DFT results

monolayer HfOBr2 (NbOI2 type) (relaxed from a polar initial structure) was studied in PBEsol with spin-orbit coupling (remark: not checked against measurements; it has no polar well), where its Γ-point valence band edge referenced to the upper vacuum level equals -6.581 eV and its conduction band edge at Γ with respect to the vacuum level above the slab equals -4.507 eV. a bilayer of HfSSe (S-Hf-Se from the bottom) on HfSSe (Se-Hf-S from the bottom) in AcB CaB stacking (sites lettered from the bottom, anions in capitals) was studied in r2SCAN+rVV10 (remark: not checked against measurements), where its Γ-point valence band edge referenced to the upper vacuum level equals -6.144 eV, its fraction of the VBM probability density in layer 1 from the bottom equals 40 %, its fraction of the VBM probability density in layer 2 from the bottom equals 60 %, its CBM energy at the M point referenced to the top-surface vacuum level equals -5.051 eV, its proportion of the conduction-band-edge state localised in layer 1 from the bottom equals 66 % and its proportion of the conduction-band-edge state localised in layer 2 from the bottom equals 34 %.